Computed values

## clean (111) facet of Cu, bis(cyclopentadienyl)ruthenium adsorbed on a full inhibitor layer of butanethiol (bound by BuSH → C4H9S* + ½ H2; 6.1 per nm²), less one molecule per cell,, 1.48 nm² cell
transition-state theory on optB88-vdW//r2SCAN+rVV10 results
remark: not checked against measurements; with estimated vibrations
Arrhenius desorption activation energy of the intact molecule at 250 °C: 0.36 eV
decadic logarithm of the molecular desorption rate constant in s⁻¹ at 150 °C: 12.0
decadic logarithm of the molecular desorption rate constant in s⁻¹ at 250 °C: 12.8

## OH-terminated amorphous Al2O3 (7.2 OH nm⁻²), benzoic acid adsorbed, 1.11 nm² cell
transition-state theory on optB88-vdW//r2SCAN+rVV10 results
remark: not checked against measurements; includes a surface proton's move; one patch of a glass that a learned potential made; the slab has a lower form
Arrhenius desorption activation energy of the intact molecule at 250 °C: 1.58 eV
decadic logarithm of the molecular desorption rate constant in s⁻¹ at 150 °C: 0.2
decadic logarithm of the molecular desorption rate constant in s⁻¹ at 250 °C: 3.8
decadic logarithm of the molecular desorption rate constant in s⁻¹ at 350 °C: 6.2
decadic logarithm of the molecular desorption rate constant in s⁻¹ at 450 °C: 7.9

## clean (110) facet of W, (3-aminopropyl)triethoxysilane adsorbed, 1.13 nm² cell
transition-state theory on optB88-vdW//r2SCAN+rVV10 results
remark: not checked against measurements
Arrhenius desorption activation energy of the intact molecule at 250 °C: 2.51 eV
decadic logarithm of the molecular desorption rate constant in s⁻¹ at 150 °C: -8.7
decadic logarithm of the molecular desorption rate constant in s⁻¹ at 250 °C: -3.0
decadic logarithm of the molecular desorption rate constant in s⁻¹ at 350 °C: 0.9
decadic logarithm of the molecular desorption rate constant in s⁻¹ at 450 °C: 3.6

## clean (0001) facet of Ru, tricarbonyl(trimethylenemethane)ruthenium adsorbed on a full inhibitor layer of butylamine (bound by BuNH2 → C4H10N* + ½ H2; 2.5 per nm²), less one molecule per cell,, 1.57 nm² cell
transition-state theory on r2SCAN+rVV10 results
remark: not checked against measurements; with estimated vibrations
Arrhenius desorption activation energy of the intact molecule at 250 °C: 4.01 eV
log10(ν_des / s⁻¹) for desorption of the intact molecule at 250 °C: 18.2
decadic logarithm of the molecular desorption rate constant in s⁻¹ at 150 °C: -29.6
decadic logarithm of the molecular desorption rate constant in s⁻¹ at 250 °C: -20.5
decadic logarithm of the molecular desorption rate constant in s⁻¹ at 350 °C: -14.3

## SiOCH, modeled as methylated amorphous SiO2 with 2.8 Si-CH3 and 1.4 OH per nm², trimethylamine adsorbed, 1.45 nm² cell
transition-state theory on r2SCAN+rVV10 results
remark: not checked against measurements; one patch of a glass that a learned potential made; the slab may have a lower form
Arrhenius desorption activation energy of the intact molecule at 250 °C: 0.70 eV
log10(ν_des / s⁻¹) for desorption of the intact molecule at 250 °C: 16.2
decadic logarithm of the molecular desorption rate constant in s⁻¹ at 150 °C: 7.9
decadic logarithm of the molecular desorption rate constant in s⁻¹ at 250 °C: 9.5
decadic logarithm of the molecular desorption rate constant in s⁻¹ at 350 °C: 10.5
decadic logarithm of the molecular desorption rate constant in s⁻¹ at 450 °C: 11.3

## amorphous Si3N4 with 4.3 NH2 and 4.3 NH per nm², MoO2Cl2 adsorbed on a full inhibitor layer of 2,2,6,6-tetramethyl-3,5-heptanedione (enol) (bound by Hthd + NH2* → C11H19O2* + NH3; 1.7 per nm²), less one molecule per cell,, 1.16 nm² cell
transition-state theory on HSE06-D3(BJ)//r2SCAN+rVV10 results
remark: not checked against measurements; one patch of a glass that a learned potential made; the reference layer relaxed to a lower form; the slab has a lower form; with estimated vibrations
Arrhenius desorption activation energy of the intact molecule at 400 °C: 1.35 eV
decadic logarithm of the molecular desorption rate constant in s⁻¹ at 250 °C: 4.4
decadic logarithm of the molecular desorption rate constant in s⁻¹ at 400 °C: 7.3
decadic logarithm of the molecular desorption rate constant in s⁻¹ at 550 °C: 9.1

## OH-terminated amorphous HfO2 (6.7 OH nm⁻²), thiophene adsorbed, 1.19 nm² cell
transition-state theory on HSE06-D3(BJ)//r2SCAN+rVV10 results
remark: not checked against measurements; one patch of a glass that a learned potential made
Arrhenius desorption activation energy of the intact molecule at 250 °C: 0.86 eV
decadic logarithm of the molecular desorption rate constant in s⁻¹ at 150 °C: 5.7
decadic logarithm of the molecular desorption rate constant in s⁻¹ at 250 °C: 7.6
decadic logarithm of the molecular desorption rate constant in s⁻¹ at 350 °C: 9.0
decadic logarithm of the molecular desorption rate constant in s⁻¹ at 450 °C: 9.9

## H-passivated 4H-SiC(0001) with one H atom per top-layer Si, bis(ethylcyclopentadienyl)ruthenium adsorbed, 0.98 nm² cell
transition-state theory on HSE06-D3(BJ)//r2SCAN+rVV10 results
remark: not checked against measurements; crowded by its periodic images; on the hexagonally stacked one of this polytype's two terraces
Arrhenius desorption activation energy of the intact molecule at 250 °C: 0.72 eV
decadic logarithm of the molecular desorption rate constant in s⁻¹ at 150 °C: 8.2
decadic logarithm of the molecular desorption rate constant in s⁻¹ at 250 °C: 9.8
decadic logarithm of the molecular desorption rate constant in s⁻¹ at 350 °C: 10.9
decadic logarithm of the molecular desorption rate constant in s⁻¹ at 450 °C: 11.7

## clean TiN(100) surface, MoCl5 adsorbed on a full inhibitor layer of acetic acid (bound by AcOH → C2H3O2* + ½ H2; 5.6 per nm²), less one molecule per cell,, 1.78 nm² cell
transition-state theory on rev-vdW-DF2//r2SCAN+rVV10 results
remark: not checked against measurements; with estimated vibrations
Arrhenius desorption activation energy of the intact molecule at 400 °C: 2.71 eV
decadic logarithm of the molecular desorption rate constant in s⁻¹ at 250 °C: -6.9
decadic logarithm of the molecular desorption rate constant in s⁻¹ at 400 °C: -1.0
decadic logarithm of the molecular desorption rate constant in s⁻¹ at 550 °C: 2.7

## OH-terminated amorphous TiO2 (4.1 OH nm⁻²), Hf(NO3)4 adsorbed, 1.46 nm² cell
transition-state theory on rev-vdW-DF2//r2SCAN+rVV10 results
remark: not checked against measurements; one patch of a glass that a learned potential made
Arrhenius desorption activation energy of the intact molecule at 250 °C: 1.30 eV
decadic logarithm of the molecular desorption rate constant in s⁻¹ at 150 °C: 4.5
decadic logarithm of the molecular desorption rate constant in s⁻¹ at 250 °C: 7.5
decadic logarithm of the molecular desorption rate constant in s⁻¹ at 350 °C: 9.5
decadic logarithm of the molecular desorption rate constant in s⁻¹ at 450 °C: 10.9

## clean (111) facet of Pt, tetrakis(tert-butoxo)hafnium adsorbed, 1.67 nm² cell
transition-state theory on rev-vdW-DF2//r2SCAN+rVV10 results
remark: this method missed its lab check on desorption; its electronic state is in doubt
Arrhenius desorption activation energy of the intact molecule at 250 °C: 1.97 eV
decadic logarithm of the molecular desorption rate constant in s⁻¹ at 150 °C: -1.1
decadic logarithm of the molecular desorption rate constant in s⁻¹ at 250 °C: 3.4
decadic logarithm of the molecular desorption rate constant in s⁻¹ at 350 °C: 6.4
decadic logarithm of the molecular desorption rate constant in s⁻¹ at 450 °C: 8.5

## clean (110) facet of Mo, butanoic acid adsorbed, 1.12 nm² cell
transition-state theory on optB88-vdW//r2SCAN+rVV10 results
remark: not checked against measurements
Arrhenius desorption activation energy of the intact molecule at 250 °C: 1.81 eV
decadic logarithm of the molecular desorption rate constant in s⁻¹ at 150 °C: -3.2
decadic logarithm of the molecular desorption rate constant in s⁻¹ at 250 °C: 1.0
decadic logarithm of the molecular desorption rate constant in s⁻¹ at 350 °C: 3.8
decadic logarithm of the molecular desorption rate constant in s⁻¹ at 450 °C: 5.8

## OH-terminated amorphous Ta2O5 (4.7 OH nm⁻²), HfCl4 adsorbed on a full inhibitor layer of ethanol (bound by EtOH + OH* → C2H5O* + H2O; 4.7 per nm²), less one molecule per cell,, 1.27 nm² cell
transition-state theory on r2SCAN+rVV10 results
remark: not checked against measurements; one patch of a glass that a learned potential made; the slab has a lower form; with estimated vibrations
Arrhenius desorption activation energy of the intact molecule at 250 °C: 1.37 eV
log10(ν_des / s⁻¹) for desorption of the intact molecule at 250 °C: 17.5
decadic logarithm of the molecular desorption rate constant in s⁻¹ at 150 °C: 1.1
decadic logarithm of the molecular desorption rate constant in s⁻¹ at 250 °C: 4.3
decadic logarithm of the molecular desorption rate constant in s⁻¹ at 350 °C: 6.4

## a-Si2N2O (NH2: 1.7 nm⁻², OH: 3.4 nm⁻², NH: 3.4 nm⁻²), MoO2Cl2 adsorbed on a full inhibitor layer of (dimethylamino)trimethylsilane (bound by SiMe3(NMe2) + H* → SiC3H9* + C2H7N; 2.5 per nm²), less one molecule per cell,, 1.18 nm² cell
transition-state theory on r2SCAN+rVV10 results
remark: not checked against measurements; one patch of a glass that a learned potential made; the slab has a lower form; with estimated vibrations
Arrhenius desorption activation energy of the intact molecule at 400 °C: 1.13 eV
log10(ν_des / s⁻¹) for desorption of the intact molecule at 400 °C: 18.8
decadic logarithm of the molecular desorption rate constant in s⁻¹ at 250 °C: 7.9
decadic logarithm of the molecular desorption rate constant in s⁻¹ at 400 °C: 10.3
decadic logarithm of the molecular desorption rate constant in s⁻¹ at 550 °C: 11.9